Calculated properties

Formula	Symmetry	Functional	Bulk elastic modulus [GPa]
strontium silver platinum silicide (SrAgPtSi2)	No. 119	HSE	102
As2S2Se	R3m	rev-vdW-DF2	41
MgGeN2	No. 156	PET-MAD-S 1.6 (machine-learned potential)	137
zinc gallium oxide (Zn3Ga2O6)	No. 160	GGA-PBEsol	169
Cs4RbAgO2Te	No. 123	MACE-MPA-0 (machine-learned potential)	19
Nb2V2CN3	No. 10	SevenNet-0 (machine-learned potential)	285
antiperovskite Sr3NSb	-	PET-OMAD-S (machine-learned potential)	50
Be3HgS2Se2	No. 42	optPBE-vdW	71
intermetallic Zr3CuZn2	No. 99	GGA-PBEsol	94
intermetallic Mo2IrRu5Al4	No. 139	GGA-PBEsol	252
intermetallic FePtMnNi5	No. 123	GGA-PBEsol	218
rubidium cesium palladium carbide (RbCsPdC2)	No. 156	PET-OMAD-S (machine-learned potential)	32
titanium niobium sulfide (TiNb3S8)	No. 160	rVV10	49
Hg4Zn3Se2Te5	No. 160	PET-OMAD-S (machine-learned potential)	46
zirconium titanium oxide (Zr4Ti2O3)	No. 12	SevenNet-0 (machine-learned potential)	213
intermetallic HfIrCoAl	No. 216	PET-OMat-S (machine-learned potential)	188